{"compound": "NaCuO", "space_group": "I4/mmm", "method": "HSE06", "E_form [eV/atom]": -1.04}
{"compound": "B-type aluminum metaphosphate", "method": "r2SCAN", "electronic part of the relative permittivity at the r²SCAN level": 2.22}
{"compound": "Ca1 N2 U1", "space_group": "R-3m", "method": "r2SCAN", "E_form [eV/atom]": -1.52}
{"compound": "Lu2 Na1 Nb1 O6", "space_group": "Pc", "method": "HSE06", "E_form [eV/atom]": -3.10}